DFT results

optB88-vdW predicts that HfSi2C3 (P3m1) has a density of states N(E) averaged over approximately E<sub>F</sub> ± 0.2 eV of 0.232 states/eV per atom.

rVV10 predicts that Ag2In3 (C2/m) (remark: doubtful: the k-mesh, or the interpolation on it, may be too coarse) has a density of states N(E) averaged over approximately E<sub>F</sub> ± 0.2 eV of 0.358 states/eV per atom.

DFT-PBEsol predicts that PtNi3GeSi3 (Pm) (-1.5% uniaxial strain along [100]) has a density of states N(E) averaged over approximately E<sub>F</sub> ± 0.2 eV of 0.302 states/eV per atom and a uniaxial stress σ (positive in tension) of -2.929 GPa.

DFT-r2SCAN predicts that cubic Co<sub>3</sub>Fe (Pm-3m) has a density of states N(E) averaged over approximately E<sub>F</sub> ± 0.2 eV of 0.583 states/eV per atom, an average v<sub>F</sub> of 4.979 10⁵ m/s, a spin polarisation in the vicinity of the Fermi level of -58.50 % and a maximum local spin moment of 2.869 Bohr magnetons.

DFT (LDA) predicts that monoclinic ordered Ta<sub>0.75</sub>Nb<sub>0.25</sub>C (C2/m) (+1% biaxial strain in the (001) plane) has a density of states N(E) averaged over approximately E<sub>F</sub> ± 0.2 eV of 0.332 states/eV per atom, an E<sub>strained</sub> − E<sub>unstrained</sub> of 5.102 meV/atom and an average in-plane stress (σ<sub>xx</sub> + σ<sub>yy</sub>)/2 (tensile > 0) of 7.341 GPa.

r2SCAN+rVV10 gives monoclinic AuInSn (Cm) a density of states N(E) averaged over approximately E<sub>F</sub> ± 0.2 eV of 0.304 states/eV per atom.

DFT-PBE predicts that simple cubic silicon has a density of states N(E) averaged over approximately E<sub>F</sub> ± 0.2 eV of 0.434 states/eV per atom and an average v<sub>F</sub> of 13.08 10⁵ m/s.

revPBE predicts that tetragonal Cd<sub>2</sub>TiMnO<sub>6</sub> (P4/mmm) (remark: doubtful) has a density of states N(E) averaged over approximately E<sub>F</sub> ± 0.2 eV of 0.071 states/eV per atom and a spin polarisation in the vicinity of the Fermi level of 49.76 %.

DFT-PBEsol predicts that Si2CGe (R3m) has a density of states N(E) averaged over approximately E<sub>F</sub> ± 0.2 eV of 0.117 states/eV per atom.

DFT-PBE predicts that ZnZr2NiIn (Cmmm) (at 5 GPa) has a density of states N(E) averaged over approximately E<sub>F</sub> ± 0.2 eV of 0.574 states/eV per atom.

rev-vdW-DF2 predicts that rock-salt nickel oxide (-1.5% biaxial strain in the (001) plane) (remark: not the ground state) has a density of states N(E) averaged over approximately E<sub>F</sub> ± 0.2 eV of 0.905 states/eV per atom, an average v<sub>F</sub> of 3.566 10⁵ m/s, a spin polarisation in the vicinity of the Fermi level of -20.19 %, a maximum local spin moment of 0.906 Bohr magnetons, an E<sub>strained</sub> − E<sub>unstrained</sub> of 2.206 meV/atom and an average in-plane stress (σ<sub>xx</sub> + σ<sub>yy</sub>)/2 (tensile > 0) of -3.467 GPa. Experiment gives unstrained NiO (Fm-3m) an ordered moment of 1.81 μB (for Ni, neutron diffraction).

SCAN predicts that tetragonal PbAl<sub>2</sub>SnO<sub>6</sub> (P4/mmm) has a density of states N(E) averaged over approximately E<sub>F</sub> ± 0.2 eV of 0.192 states/eV per atom.

RPBE predicts that ilmenite silver bismuthate (remark: doubtful) has a density of states N(E) averaged over approximately E<sub>F</sub> ± 0.2 eV of 0.220 states/eV per atom.

DFT (LDA) gives cubic ZrCo<sub>2</sub>Sn (Fm-3m) (on the lattice of TiCo2Sn) (remark: doubtful: the smearing may have much effect on the result) a density of states N(E) averaged over approximately E<sub>F</sub> ± 0.2 eV of 1.045 states/eV per atom, an average v<sub>F</sub> of 2.140 10⁵ m/s, a spin polarisation in the vicinity of the Fermi level of -22.33 % and a maximum local spin moment of 0.486 Bohr magnetons.

revTPSS predicts that TiWCo4 (F-43m) has a density of states N(E) averaged over approximately E<sub>F</sub> ± 0.2 eV of 1.524 states/eV per atom, a spin polarisation in the vicinity of the Fermi level of -20.79 % and a maximum local spin moment of 0.505 Bohr magnetons.

DFT-PBEsol gives MgAgCu (Imma) a density of states N(E) averaged over approximately E<sub>F</sub> ± 0.2 eV of 0.387 states/eV per atom.